Calculated properties

Compound & Space group & System & Functional & Result \\
\hline
Pb2CdZnO2S2 & P3m1 & - & rVV10 & mean atomic volume 21.2 Å3/atom \\
Nb4B2TiSe & P-6m2 & - & LAK & electronic DOS in a window of about ±0.2 eV centered on the Fermi energy 0.682 states/eV per atom \\
BaZrSn2O6 & P4mm & - & r2SCAN meta-GGA & mean atomic volume 14.3 Å3/atom \\
intermetallic MnTl$_{12}$ & #204 & - & DFT (PBEsol) & electronic DOS in a window of about ±0.4 eV centered on the Fermi energy 0.544 states/eV per atom; spin polarisation in the vicinity of the Fermi level -16.76 %; largest local spin magnetic moment μ$_{spin}$ 3.954 μB \\
Ba$_4$CuAuAs$_2$ (barium copper gold arsenide) & #123 & - & rSCAN & computed band-gap energy 0.56 eV \\
CoRh2Se2S2 & Imma & - & DFT (PBEsol) & mean atomic volume 16.6 Å3/atom \\
Ba1 Ga2 Ge1 O6 & #146 & R3 configuration, 33% heteroatomic pairs & RS-DDH & computed band-gap energy 3.65 eV \\
C2 Ge1 Si3 & #21 & - & r2SCAN meta-GGA & cell length a 4.735 Å; b lattice parameter 14.16 Å; lattice constant c 4.773 Å; density 3.756 g/cm³; mean nearest-neighbor separation 2.005 Å; shortest Ge–neighbor distance in the first coordination shell 2.247 Å \\